First-principles data

Co₃Fe₂Ni intermetallic (Pmm2), (110) face, 4.0 Å thick by PBEsol -> D(E) averaged from about 0.2 eV below to about 0.2 eV above E_F 1.080 states/eV per atom, spin polarization near E_F -70.65 %, highest spin magnetic moment among all atomic sites 2.750 μ_B
NbW (Cmmm), (100) surface, 9.7 Å film by PBE -> D(E) averaged from about 0.2 eV below to about 0.2 eV above E_F 1.291 states/eV per atom